First-principles data

Task: estimate the PET-MAD-S 1.6 (machine-learned potential) result for tetragonal Bi2GeS2Te2 [I-4m2].
Answer: lowest optical phonon at the zone centre (negative if imaginary) -167.2 cm⁻¹

Q: What does DFT-PBE give for tetragonal CaCu2O2 [I41/amd]?
A: The lowest optical phonon at the zone centre (negative if imaginary) is -27.26 cm⁻¹, the mean electronic relative permittivity is 6.410 and the long-wavelength refractive index (mean over directions) is 2.532.

Task: estimate the DFT-PBE result for gamma-molybdenum monocarbide [P-6m2].
Answer: lowest optical phonon at the zone centre (negative if imaginary) 525.8 cm⁻¹

Q: What does DFT (LDA) give for NiAs-type CuSn (+1% uniaxial strain along [0001])?
A: The lowest optical phonon at the zone centre (negative if imaginary) is 124.5 cm⁻¹.

Task: estimate the DFT-PBE result for YInAlN3 [P3m1].
Answer: lowest optical phonon at the zone centre (negative if imaginary) 100.6 cm⁻¹ and mean electronic relative permittivity 8.433

Task: estimate the DFT-PBEsol result for tetragonal CdMgTe2 [P-4m2] (+2.4% uniaxial strain along [001]).
Answer: lowest optical phonon at the zone centre (negative if imaginary) 43.44 cm⁻¹

Q: What does SevenNet-0 (machine-learned potential) give for Ni3Ga [Pm-3m]?
A: The lowest optical phonon at the zone centre (negative if imaginary) is 146.7 cm⁻¹.

Task: estimate the PET-OMat-S (machine-learned potential) result for rhombohedral BNbSi2 [R3m] (remark: doubtful: it relaxed to a cell whose proportions differ from the given one's by over 8%).
Answer: lowest optical phonon at the zone centre (negative if imaginary) 154.9 cm⁻¹

Task: estimate the PET-MAD-S 1.6 (machine-learned potential) result for xenotime YPO4 [I41/amd] (+4.5% shear strain between [100] and [001]).
Answer: lowest optical phonon at the zone centre (negative if imaginary) 107.6 cm⁻¹

Task: estimate the SevenNet-0 (machine-learned potential) result for rhombohedral GaO3Sc [R-3].
Answer: lowest optical phonon at the zone centre (negative if imaginary) 158.3 cm⁻¹

Task: estimate the WC result for α-lithium aluminate (+1% biaxial strain in the (0001) plane, other dimensions held).
Answer: lowest optical phonon at the zone centre (negative if imaginary) 244.2 cm⁻¹

Task: estimate the MACE-MPA-0 (machine-learned potential) result for monoclinic AsVZn [C2].
Answer: lowest optical phonon at the zone centre (negative if imaginary) 65.81 cm⁻¹

Q: What does PET-OMat-S (machine-learned potential) give for monoclinic Cd4Co3 [C2/m]?
A: The lowest optical phonon at the zone centre (negative if imaginary) is 47.77 cm⁻¹.

Task: estimate the SevenNet-0 (machine-learned potential) result for monoclinic GeIrNiSi [Pm] (remark: doubtful: it relaxed to a cell whose proportions differ from the given one's by over 8%).
Answer: lowest optical phonon at the zone centre (negative if imaginary) 76.86 cm⁻¹

Q: What does DFT-PBE give for CuAu-ordered GaInP2?
A: The lowest optical phonon at the zone centre (negative if imaginary) is 80.82 cm⁻¹.

Task: estimate the DFT (r2SCAN) result for cubic C5Si3 [P-43m].
Answer: lowest optical phonon at the zone centre (negative if imaginary) 395.0 cm⁻¹

Task: estimate the DFT-PBE result for rhombohedral Cd2SeTe3Zn2 [R3m].
Answer: lowest optical phonon at the zone centre (negative if imaginary) 26.44 cm⁻¹

Task: estimate the DFT-PBEsol result for a sheet of GeS (+1% biaxial strain in its plane).
Answer: lowest optical phonon at the zone centre (negative if imaginary) 84.13 cm⁻¹

Q: What does r2SCAN+D3(BJ) give for an atomically thin sheet of SbScSe2Te?
A: The lowest optical phonon at the zone centre (negative if imaginary) is 47.84 cm⁻¹.

Q: What does rVV10 give for rhombohedral BiGeSbTe4 [R-3m]?
A: The lowest optical phonon at the zone centre (negative if imaginary) is -25.05 cm⁻¹.

Q: What does SevenNet-0 (machine-learned potential) give for rhombohedral LiAuF6 (lithium hexafluoroaurate) [R-3] (-0.8% biaxial strain in the (0001) plane)?
A: The lowest optical phonon at the zone centre (negative if imaginary) is 90.88 cm⁻¹.

Q: What does PET-OMAD-S+D3(BJ) (machine-learned potential) give for In2GaN3 [Imm2]?
A: The lowest optical phonon at the zone centre (negative if imaginary) is 100.0 cm⁻¹.

Task: estimate the CHGNet 0.3.0 (machine-learned potential) result for La2FeTiO6 [P4/mmm].
Answer: lowest optical phonon at the zone centre (negative if imaginary) -226.8 cm⁻¹

Task: estimate the PBEsol+D3(BJ) result for rock-salt NaBr [Fm-3m] (+3% uniaxial strain along [001]).
Answer: lowest optical phonon at the zone centre (negative if imaginary) 121.2 cm⁻¹, mean electronic relative permittivity 2.982, long-wavelength refractive index (mean over directions) 1.727 and birefringence (extraordinary less ordinary index) 0.003
Experimentally, unstrained NaBr (Fm-3m) has an electronic permittivity of 2.62 (square of refractive index, labelled sodium D line) and a refractive index of 1.641 (at 589 nm, 298 K).